DFT results

formula, space group, case, method, remark, result
orthorhombic TiMoNi, "Fmmm, orthorhombic", -, WC, -, density of states within about 0.2 eV of the Fermi energy 1.083 states/eV per atom
Cu3Au-type TiIr₃, -, -, optB88-vdW, -, density of states within about 0.2 eV of the Fermi energy 0.731 states/eV per atom; ⟨vF⟩ 4.643 10⁵ m/s
tetragonal TiZn₃, "P4/mmm, tetragonal", -, LDA, -, density of states within about 0.2 eV of the Fermi energy 0.517 states/eV per atom
orthorhombic TaW₃Mo₄, "Pmmm, orthorhombic", keeping the TaV₃Mo₄ lattice, HSE, doubtful, density of states within about 0.2 eV of the Fermi energy 0.436 states/eV per atom
hexagonal BaAgCu, "P6̄m2, hexagonal", -, LDA, -, density of states within about 0.2 eV of the Fermi energy 0.455 states/eV per atom; ⟨vF⟩ 5.166 10⁵ m/s
BaSrLi, I4mm, -, r2SCAN+rVV10, -, density of states within about 0.2 eV of the Fermi energy 1.287 states/eV per atom
rhombohedral TaHfC₂, "R3m, rhombohedral", -, optB88-vdW, -, density of states within about 0.2 eV of the Fermi energy 0.433 states/eV per atom; ⟨vF⟩ 3.945 10⁵ m/s
NiGaO3, P63/mmc, -0.5% biaxial strain in the (11-20) plane, LDA, -, density of states within about 0.2 eV of the Fermi energy 0.260 states/eV per atom; spin polarisation in the vicinity of the Fermi level 97.26 %; maximum local spin moment 0.725 Bohr magnetons
Sc3Ni2Zn, P4/mmm, "+2.4% biaxial strain in the (100) plane, other dimensions held", BLYP, -, "density of states within about 0.2 eV of the Fermi energy 0.769 states/eV per atom; ΔE vs. the undeformed cell 12.60 meV per atom; average in-plane normal stress (+ tensile, − compressive) 4.528 GPa"
Au4Cu, I4/mmm, -, HSE, -, density of states within about 0.2 eV of the Fermi energy 0.245 states/eV per atom
hexagonal molybdenum monophosphide, -, -, BLYP, -, density of states within about 0.2 eV of the Fermi energy 0.462 states/eV per atom; ⟨vF⟩ 5.364 10⁵ m/s; free-carrier plasma energy averaged over all directions 5.026 eV; intraband plasma energy for polarisation parallel to the basal plane 4.732 eV; unscreened plasma frequency along c 5.567 eV; ρ × λ (directional average) 11.81 10⁻¹⁶ Ω m²
rhombohedral AgZn₂Ga, "R3m, rhombohedral", under +2.25% shear between [11̄00] and [112̄0], GGA-PBEsol, -, density of states within about 0.2 eV of the Fermi energy 0.275 states/eV per atom; ⟨vF⟩ 9.946 10⁵ m/s; ΔE vs. the undeformed cell 0.377 meV per atom; σ_shear 0.343 GPa
α-hafnium metal, -, (101̄0) in-plane biaxial strain of +1%, TPSS, -, "density of states within about 0.2 eV of the Fermi energy 0.806 states/eV per atom; ⟨vF⟩ 3.909 10⁵ m/s; free-carrier plasma energy averaged over all directions 4.134 eV; ρ × λ (directional average) 14.00 10⁻¹⁶ Ω m²; ΔE vs. the undeformed cell 3.140 meV per atom; average in-plane normal stress (+ tensile, − compressive) 2.199 GPa"
tetragonal GeTe₂ (germanium ditelluride), "I4/mmm, tetragonal", keeping the SnTe₂ lattice, r2SCAN+rVV10, -, density of states within about 0.2 eV of the Fermi energy 0.433 states/eV per atom
LaIrPt, Imma, -, r²SCAN, -, density of states within about 0.2 eV of the Fermi energy 0.642 states/eV per atom; free-carrier plasma energy averaged over all directions 3.811 eV; ρ × λ (directional average) 14.42 10⁻¹⁶ Ω m²
cubic HfGe, "Fm3̄m, cubic", -, LDA, -, density of states within about 0.2 eV of the Fermi energy 0.275 states/eV per atom; ⟨vF⟩ 4.894 10⁵ m/s; free-carrier plasma energy averaged over all directions 2.799 eV; ρ × λ (directional average) 32.85 10⁻¹⁶ Ω m²
tetragonal InP (indium(III) phosphide), "I4/m, tetragonal", -, GGA-PBEsol, -, density of states within about 0.2 eV of the Fermi energy 0.404 states/eV per atom
rhombohedral V₂Pd₂C, "R3̄m, rhombohedral", -, optB86b-vdW, -, density of states within about 0.2 eV of the Fermi energy 1.029 states/eV per atom
B20 PtAl, "P2₁3, cubic", (111) in-plane biaxial strain of +0.8%, PBEsol+SOC, -, density of states within about 0.2 eV of the Fermi energy 0.212 states/eV per atom
trigonal InAl₂BSb₄, "P3m1, trigonal", -, GGA-PBEsol, -, density of states within about 0.2 eV of the Fermi energy 0.119 states/eV per atom; Voigt–Reuss–Hill shear modulus 26.78 GPa; modulus of elasticity (Hill average) 69.16 GPa; elastic constant C11 87.39 GPa; elastic constant C12 38.11 GPa; elastic constant C13 30.14 GPa
cubic MgZrIrCo, "F4̄3m, cubic", -, HISS, -, density of states within about 0.2 eV of the Fermi energy 0.049 states/eV per atom
rhombohedral Zr₂RuCo₃, "R3̄m, rhombohedral", -, WC, -, density of states within about 0.2 eV of the Fermi energy 1.170 states/eV per atom
hexagonal TiMoCAs, "P6̄m2, hexagonal", keeping the TiNbCAs lattice, r2SCAN-L, -, density of states within about 0.2 eV of the Fermi energy 0.462 states/eV per atom
hexagonal Mg₂AgAl, "P6₃/mmc, hexagonal", -, r²SCAN, -, density of states within about 0.2 eV of the Fermi energy 0.240 states/eV per atom
monoclinic IrCu₂Al, "P2/m, monoclinic", -, r²SCAN, -, density of states within about 0.2 eV of the Fermi energy 0.347 states/eV per atom; ⟨vF⟩ 6.416 10⁵ m/s; free-carrier plasma energy averaged over all directions 6.128 eV; ρ × λ (directional average) 10.29 10⁻¹⁶ Ω m²
cubic AlScIrPt, "F4̄3m, cubic", -, r2SCAN+rVV10, -, density of states within about 0.2 eV of the Fermi energy 0.554 states/eV per atom; ⟨vF⟩ 5.416 10⁵ m/s; free-carrier plasma energy averaged over all directions 5.881 eV; ρ × λ (directional average) 9.384 10⁻¹⁶ Ω m²
trigonal Ti₂NiAl₃, "P3m1, trigonal", -, MS-PBEl, -, density of states within about 0.2 eV of the Fermi energy 0.664 states/eV per atom
Li2BaMg2Ga2, R-3m, -, HSE, -, density of states within about 0.2 eV of the Fermi energy 0.480 states/eV per atom; Voigt–Reuss–Hill shear modulus 18.99 GPa; modulus of elasticity (Hill average) 47.13 GPa; elastic constant C11 59.37 GPa; elastic constant C12 16.89 GPa; elastic constant C13 13.86 GPa
orthorhombic ZrRhPdAg, "Pmmm, orthorhombic", -, LDA, -, density of states within about 0.2 eV of the Fermi energy 0.205 states/eV per atom; ⟨vF⟩ 4.034 10⁵ m/s
tetragonal AgPdZn₂, "P4/mmm, tetragonal", -, LDA (VWN)+SOC, -, density of states within about 0.2 eV of the Fermi energy 0.333 states/eV per atom
hexagonal Y₂In, "P6₃/mmc, hexagonal", -, r²SCAN, -, density of states within about 0.2 eV of the Fermi energy 1.287 states/eV per atom
tetragonal Zr₂Ir, "I4/mcm, tetragonal", under +4.5% shear between [100] and [001], GGA-PBEsol, -, density of states within about 0.2 eV of the Fermi energy 1.199 states/eV per atom; ΔE vs. the undeformed cell 4.153 meV per atom; σ_shear 1.505 GPa